Computed values

Crystal; Case; Theory; Remark; Electric quadrupole coupling constant C_Q of the O-17 nucleus [MHz]; Electric-field-gradient (EFG) asymmetry η
a-InGaZnO₄ (low density, 4.75 g/cc); "O atom (bonded to 1 In, 1 Ga and 1 Zn; 2.67 Å from the defect) at an O vacancy (charge 0; the missing O was bonded to 1 In and 2 Ga; nearest metals Ga at 1.5 Å, In at 1.9 Å, Ga at 2.7 Å, Zn at 3.2 Å and Zn at 3.3 Å)"; DFT-r2SCAN; "such values missed their lab check; a learned potential made the glass"; 3.64; 0.80